Crystal & Symmetry & Theory & Remark & Energy of mixing from Ag2UF8 and Li2UF8 in the I4/mmm structure [meV/atom] \\
\hline
LiAgUF$_8$ & I-4m2, #119 & LDA+U+SOC & doubtful: the cell and its end members may not have kept one structure & 22.62 \\